Computed values

Q: What does RPBE//rev-vdW-DF2 give for the reaction C2H2* → 2 CH* on Si-terminated ZrSi2(021) (axes c < a < b) (remark: not checked against measurements)?
A: The surface reaction energy ΔE, each adsorbate in its own cell is -0.53 eV.

Task: estimate the ωB97M-V//ωB97X-D3(BJ) result for the gas-phase protolysis Ni(CH2CHCH2)Cp + CH3CH2OH → Ni(CH3CH2O)Cp + CH3CHCH2 (remark: this method missed its lab check on activation energies; spin-contaminated).
Answer: ΔH‡ (298 K, singlet path, vs. separated reactants) 69.3 kJ mol⁻¹

Q: What does PBEsol on HSE06 geometries give for La on Zr's site next to Ta on Hf's site in HfZrO4 (Pc) (polar orthorhombic phase, Hf and Zr in alternate (001) planes, charge +1, spin 1/2, about C1 symmetry, nucleus: La with 8 O at 2.29 to 2.88 Å, part of the defect, 2.32 Å from the atom with the most spin) (remark: a lower, rearranged state exists; the isotropic part lacks core polarization)?
A: The ¹³⁹La isotropic hyperfine coupling constant is 80.5 MHz and the axial component T of the ¹³⁹La A-tensor (A∥ = a_iso + 2T) is 51.3 MHz.

Q: What does DLPNO-CCSD(T)/CBS//B3LYP-D4 plus ωB97M-V/SMD solvation give for the aqueous reaction in which a water molecule cleaves the B-O bond of B(OH)2-OSi(OH)3 (model cluster for borosilicate glass) (1 extra explicit H2O, pure water, associative mechanism) (remark: this method missed its lab check; the change with temperature is unreliable)?
A: The log10(k_Eyring/s⁻¹) per bond at 80 °C in pure water is -2.0 and the log10(k_Eyring/s⁻¹) per bond at 160 °C in pure water is -0.8.

Q: What does PBEsol ΔSCF on r2SCAN geometries give for a cobalt-on-magnesium substitution in magnesium oxide (charge +1, atom: O with 1 Co at 1.99 Å and 5 Mg at 2.10 to 2.25 Å, 2.0 Å from the defect) (remark: such values missed their lab check; the ground state's spin is unsure)?
A: The O 1s core-level shift relative to the perfect crystal is 0.61 eV.

Task: estimate the r2SCAN ΔSCF result for a scandium-on-silicon substitution in 4H-silicon carbide (4H polytype, charge -1, on the Si site with 4 C at 1.88 to 1.89 Å, atom: C with 3 Si at 1.82 to 1.83 Å and 1 Sc at 2.11 Å, 2.1 Å from the defect) (remark: such values missed their lab check).
Answer: C 1s XPS chemical shift vs. the equivalent site in the defect-free crystal -1.40 eV, C 1s XPS chemical shift vs. the mean of all carbon sites in the defect-free crystal -1.43 eV, initial-state contribution to the C 1s core-level shift relative to the same site in the perfect crystal -1.35 eV and final-state relaxation contribution to the C 1s BE shift from the perfect-lattice value at the same site -0.05 eV

Task: estimate the PBEsol on rescaled r2SCAN geometries result for a freestanding 3.05-nm-thick (112)-oriented thin film of Al3Hf (No. 139) (D0₂₂ (tI8) structure, thickness 13 atomic layers).
Answer: density of states at the Fermi level 0.363 states/(eV atom)

Task: estimate the DFT (r2SCAN) result for substitutional C on an O site with added H near the amorphous HfO2/amorphous InGaZn4O7 interface (in the amorphous HfO2, 0.2 Å away from interface 1) (remark: one site in one model; shallow levels aren't counted; the passivant doesn't stay bonded at the defect; includes a wider rearrangement of the stack).
Answer: lowest-formation-energy charge state with the Fermi level at the valence band edge of amorphous InGaZn4O7 7 e and q(EF = E_CBM), a-InGaZn4O7 5 e